Calculated properties

[r2SCAN + a Boltzmann size-effect model] YCoGe2 (Cmcm, orthorhombic), (111) top surface, current in that plane and perpendicular to [10-1], single crystal with fully diffuse surfaces (remark: not checked against measurements; its bulk resistivity comes from a calculation that missed its lab check): resistivity at 295 K for a film thickness of 5 nm = 106 micro-ohm cm, resistivity at 295 K for a film thickness of 10 nm = 80.6 micro-ohm cm, resistivity at 295 K for a film thickness of 20 nm = 67.9 micro-ohm cm